First-principles data

We ran r2SCAN+rVV10 on the reaction I* + H* → HI(g) (recombinative desorption) at the two atoms of one dimer (Ge-I and Sn-H) on otherwise H-covered Ge(001) with a (2×1) reconstruction (slab model with a 2.56 nm² lateral cell) and found that its R(I-H) in the transition-state geometry, new bond is 1.64 Å, its TS bond length of the Sn–H bond that is cleaved is 3.08 Å, its TS bond length of the Ge–I bond that is cleaved is 2.96 Å and its lower bound on the TS imaginary frequency is 24 cm⁻¹.